monoclinic Cl6 Pb2 Pd1 [P2₁/c, monoclinic] by r²SCAN+rVV10 → average Bader volume per Pb atom 22.8 Å^3, average Bader volume per Pd atom 16.7 Å^3, average Bader volume per Cl atom 27.3 Å^3